First-principles data

* interface-adjacent H interstitial at the coherent In0.5Ga0.5P/GaAs(001) heterointerface, 5.3 Å into the In0.5Ga0.5P from interface 1, bonded to 1 P at charge +1, bonded to 1 Ga at charge -1: DFT-HSE06 (remark: one site in one model; a metastable level; its depth differs with its charge; this method missed its lab check) thermodynamic charge-state transition energy (0/-1) from the valence band top of In0.5Ga0.5P 0.90 eV, trap level (0/-1) below EC of In0.5Ga0.5P 0.86 eV